Computed values

Q: What does mBEEF give for orthorhombic Al1 Ga1 In1 N3 [I2<sub>1</sub>2<sub>1</sub>2<sub>1</sub>] (remark: doubtful: it includes the strain energy of another functional's geometry)?
A: The energy measured from that of the Pmm2 ordering with an unlike-pair fraction of 60% is -4.802 meV per atom.